Simulation summary

crystal  symmetry  system  functional  remark  result
GaAlNP  #8  (0 1 0)-oriented surface, 5.2 Å thick film  HSE06@PBE  -  computed VBM–CBM gap 2.02 eV
Hg3Zn2CdS3Se3  #157  (10-10)-oriented surface, 18.5 Å thick film  r2SCAN+rVV10  doubtful: it includes the strain energy of another functional's geometry  specific surface energy 0.39 J/m^2